First-principles data

At the r2SCAN level, the scandium zinc silicide Sc₃Zn₄Si₄ (Immm, no. 71) (-2.4% uniaxial deformation along [010]) shows a lattice constant a of 4.018 Å, a lattice constant b of 6.390 Å, a lattice constant c of 13.80 Å, a density of 4.770 g/cm³, a mean distance to the nearest neighbour of 2.525 Å and a shortest distance from Zn to its first shell of neighbours of 2.384 Å.

At the HSE06+D3 level, C₈H₈ClNO₆ (P-1, no. 2) (at 4 GPa) shows a lattice constant a of 4.627 Å, a lattice constant b of 7.967 Å, a lattice constant c of 11.67 Å, a density of 2.022 g/cm³, a mean distance to the nearest neighbour of 1.162 Å and a shortest distance from H to its first shell of neighbours of 0.988 Å.

According to r2SCAN, intermetallic Ni₄Cu₅Al₃ (P3m1, no. 156) has a lattice constant a of 4.025 Å, a lattice constant c of 9.878 Å, a density of 7.591 g/cm³ and a mean distance to the nearest neighbour of 2.454 Å.

According to PBEsol, NiCo2HfO6 (R3) (+0.8% biaxial strain in the (0001) plane) has a lattice constant a of 5.018 Å, a lattice constant c of 13.15 Å, a density of 7.834 g/cm³, a mean distance to the nearest neighbour of 1.929 Å, a shortest distance from Co to its first shell of neighbours of 1.905 Å and a longest distance from Co to its first shell of neighbours of 1.983 Å.

According to r2SCAN+D3(BJ), Nb1 S1 Se7 W3 (P3m1, no. 156) (at 1.5 GPa) has a lattice constant a of 3.303 Å, a lattice constant c of 25.30 Å, a density of 8.540 g/cm³, a mean distance to the nearest neighbour of 2.520 Å, a shortest distance from Nb to its first shell of neighbours of 2.561 Å and a longest distance from Nb to its first shell of neighbours of 2.562 Å.

According to HSE06, ordered Mg₀.₂₅Cd₀.₂₅Hg₀.₅Se (R3m, no. 160) (R3m chemical order, 20% hetero-pairs) has a lattice constant a of 4.330 Å, a lattice constant c of 42.26 Å, a density of 6.199 g/cm³ and a mean distance to the nearest neighbour of 2.634 Å.

At the r2SCAN level, intermetallic V₂CoGa (Immm, no. 71) shows a lattice constant a of 3.003 Å, a lattice constant b of 3.928 Å, a lattice constant c of 8.368 Å, a density of 7.756 g/cm³ and a mean distance to the nearest neighbour of 2.475 Å.

According to PBEsol, intermetallic CuHf (Pm-3m, no. 221) has a lattice constant a of 3.191 Å, a density of 12.37 g/cm³ and a mean distance to the nearest neighbour of 2.764 Å.